Simulation summary

Lu2TaNbSe8 [C2] was studied in HSE06, where its energy relative to the composition-weighted average of LuNbSe4 and LuTaSe4 in their C2/c forms equals -0.132 meV atom⁻¹.